We ran HSE06-D3(BJ)//r2SCAN+rVV10 on the reaction TiBr4 → TiBr3* + Br* (opening one of the surface's Si-Si bonds) on Si(100)-(2×1), with one H on each dimer atom (1.18 nm² cell) (remark: r2SCAN+rVV10 missed its lab check on barriers) and found that its E_a from the adsorbed state is 1.26 eV and its transition-state level, with the zero of energy at the separated reactants is 0.60 eV.